First-principles data

crystal & space group & functional & result \\
\hline
InZrHf & P4/nmm & MACE-MPA-0 (machine-learned potential) & lowest optical phonon at the zone centre (negative if imaginary) 56.02 cm⁻¹ \\
GeSi$_{2}$C$_{3}$ & Cm & DFT-HSE06 & calculated band gap 1.09 eV \\